| compound | symmetry | system | theory | density of states within about 0.4 eV of the Fermi level [states/eV per atom] |
|---|---|---|---|---|
| Y4SeS4 | P-1 | - | PBEsol | 0.343 |
| Zr4Ru7Si6 | Im-3m | Ta_Zr, 1 out of 8 | OFR2 | 0.634 |